Calculated properties

Task: estimate the GGA-PBE result for the (10-10) surface of NbMnGe (P-62m) (5.5 Å film).
Answer: vacuum work function 3.82 eV

Task: estimate the r²SCAN result for O-site F in a sheet of Tl$_{2}$O (1 out of 12) (remark: doubtful).
Answer: vacuum work function 3.46 eV

Q: What does GGA-PBEsol give for the (110) face of Hf$_{2}$RuNi (No. 123) (9.1 Å slab)?
A: The vacuum work function is 3.82 eV.

Q: What does rev-vdW-DF2 give for a two-dimensional crystal of Ga$_{2}$Se$_{2}$Te (No. 166) (2L)?
A: The vacuum work function is 5.50 eV.

In experiments on CoSi2 (Fm-3m), the work function is 4.4 eV (approximate mid-value of reported values).
Q: What does optB86b-vdW give for the (111) surface of fluorite-type CoSi2 (Fm-3m) (18.6 Å film)?
A: The vacuum work function is 5.26 eV.

Task: estimate the GGA-PBE result for the (100) surface of GePb2 (I-4m2) (7.0 Å film).
Answer: vacuum work function 4.03 eV

Task: estimate the GGA-PBEsol result for a (110) film of HgS (about 12 Å thick, with Te for the outermost S).
Answer: vacuum work function 4.63 eV

Task: estimate the GGA-PBE result for a slab cut parallel to the (10-10) plane of TaW$_{2}$ (approximately 8 Å thick, {211} in cubic notation, with rhenium replacing the outermost tungsten).
Answer: vacuum work function 4.66 eV

Experimentally, the (0001) surface of Zn (P63/mmc) has a work function of 4.26 eV ((0001) face, photoelectric).
Q: What does GGA-PBE give for the (0001) surface of hcp Zn (P63/mmc) (9.9 Å film)?
A: The vacuum work function is 4.21 eV.

Q: What does GGA-PBEsol give for the (101) face of CoPtSi$_{4}$ (No. 123) (9.6 Å slab)?
A: The vacuum work function is 4.97 eV.

Task: estimate the LDA result for the (11-20) face of RhCu (No. 187) (4.0 Å slab).
Answer: vacuum work function 4.82 eV

Q: What does r²SCAN give for the (10-10) surface of AuZnGa (P-62m) (12.5 Å film)?
A: The vacuum work function is 4.67 eV.

Task: estimate the GGA-PBEsol result for the (010) face of C49 HfGe$_{2}$ (7.4 Å slab).
Answer: vacuum work function 4.22 eV

Q: What does GGA-PBE give for a slab cut parallel to the (010) plane of LaPt$_{2}$GeSi (t$_{film}$ ≈ 11 Å, surface ∥ parent {100}_tet, Sc replacing the outermost La)?
A: The vacuum work function is 4.46 eV.

As measured, Ni (Fm-3m) has a work function of 5.01 eV (outgassed surface, photoelectric threshold).
Task: estimate the LDA result for the (311) face of Ni (9.5 Å slab).
Answer: vacuum work function 5.06 eV

Task: estimate the r²SCAN result for a two-dimensional crystal of HfZrTaSe$_{6}$.
Answer: vacuum work function 5.02 eV